TiPd3In (C2/c), (100) surface by r2SCAN => H2O adsorption energy ΔE_ads in the molecular state from r2SCAN -1.02 eV
CuHfGe(210) (No. 62) by r2SCAN => H2O adsorption energy ΔE_ads in the molecular state from r2SCAN -1.19 eV
SnPt5Si(112) (No. 123) by r2SCAN => H2O adsorption energy ΔE_ads in the molecular state from r2SCAN -0.37 eV
Au3AcGe(112) (No. 107) by r2SCAN => H2O adsorption energy ΔE_ads in the molecular state from r2SCAN -0.96 eV
NiSb3(100) (No. 204) by r2SCAN => H2O adsorption energy ΔE_ads in the molecular state from r2SCAN -0.32 eV
Sn3Rh7(11-2) (No. 12) by r2SCAN => H2O adsorption energy ΔE_ads in the molecular state from r2SCAN -0.46 eV
SnGaY2(10-1) (No. 11) by r2SCAN => H2O adsorption energy ΔE_ads in the molecular state from r2SCAN -0.89 eV
TaTiSi(111) (No. 69) by r2SCAN => H2O adsorption energy ΔE_ads in the molecular state from r2SCAN -1.12 eV
Zr3SiN (Cmcm), (130) surface by r2SCAN => H2O adsorption energy ΔE_ads in the molecular state from r2SCAN -0.91 eV
Nb2Co3Ge (P63/mmc), (11-22) surface by r2SCAN => H2O adsorption energy ΔE_ads in the molecular state from r2SCAN -0.99 eV
chalcopyrite ZnSiSb2(110) by r2SCAN => H2O adsorption energy ΔE_ads in the molecular state from r2SCAN -0.68 eV
Sn2La5Te2(100) (No. 64) by r2SCAN => H2O adsorption energy ΔE_ads in the molecular state from r2SCAN -0.77 eV
NdNiIn4 (Cmcm), (010) surface by r2SCAN => H2O adsorption energy ΔE_ads in the molecular state from r2SCAN -0.89 eV
Heusler Ru2MnSi (Fm-3m), (110) surface by r2SCAN => H2O adsorption energy ΔE_ads in the molecular state from r2SCAN -0.54 eV
Ni2Mn(116) (No. 141) by r2SCAN => H2O adsorption energy ΔE_ads in the molecular state from r2SCAN -0.56 eV
NbHfC2(10-14) (No. 166) by r2SCAN => H2O adsorption energy ΔE_ads in the molecular state from r2SCAN -0.76 eV
V3CrIr4 (Cmmm), (221) surface by r2SCAN => H2O adsorption energy ΔE_ads in the molecular state from r2SCAN -0.91 eV
TiCoGe (P-62m), (11-21) surface by r2SCAN => H2O adsorption energy ΔE_ads in the molecular state from r2SCAN -1.04 eV
Ni2B(211) (No. 140) by r2SCAN => H2O adsorption energy ΔE_ads in the molecular state from r2SCAN -0.67 eV